Computed values

Compound & Space group & Theory & Calculated bandgap energy [eV] \\
\hline
Cd2HgSTe2 & I-4m2 & HSE06 & 0.78 \\